Simulation summary

Q: What does r2SCAN+rVV10 give for Pᵢ in B1 PbSe (remark: the spin is unsure; a lower state may be missing; this charge state isn't settled)?
A: The local moment on the P atom (charge 0, in its PAW sphere) is 0.13 μB.